Simulation summary

Zn2Pb3Te5 in I-4m2 by r²SCAN -> density 5.951 g/cm³, mean distance to the nearest neighbour 2.865 Å, lattice constant a 4.578 Å, lattice constant c 37.02 Å, mean distance from the Pb site to its 4 nearest neighbours 3.132 Å
Li3Tl in Fm-3m, No. 225, under biaxial strain of +1% in the (111) plane, other dimensions fixed by PET-OMAD-S (machine-learned potential) -> energy relative to the unstrained cell 0.684 meV/atom, mean in-plane stress, positive in tension 0.613 GPa
IrAgCu2Al4 in P3m1, No. 156 by r²SCAN -> energy of formation -0.4 eV/atom
YAuInGa4 in P4/mmm by AM05+SOC (remark: doubtful: it includes the strain energy of another functional's geometry) -> energy of formation -0.4 eV/atom
VMo in P4/nmm, No. 129 by GGA-PBEsol -> lowest optical phonon at the zone centre (negative if imaginary) 155.9 cm⁻¹, resistivity from phonons at 300 K (in the basal plane) 5.827 μΩ cm, resistivity from phonons at 300 K (along c) 6.343 μΩ cm, electron-phonon coupling constant λ 0.303, electrons' mean free path at 300 K 11.17 nm
Ba2NaIn in Fm-3m by HSE -> lowest optical phonon at the zone centre (negative if imaginary) 34.11 cm⁻¹
Li2YSbTe2Se2 in P2/m by PET-OMAD-S (machine-learned potential) -> elastic Debye temperature 233.8 K
TaMoAs2 in Imm2, No. 44, +2% biaxial strain parallel to (100) by DFT-LDA -> density of states within about 0.2 eV of the Fermi level 0.384 states/eV per atom, mean Fermi velocity 4.493 10⁵ m/s, energy relative to the unstrained cell 12.32 meV/atom, mean in-plane stress, positive in tension 6.033 GPa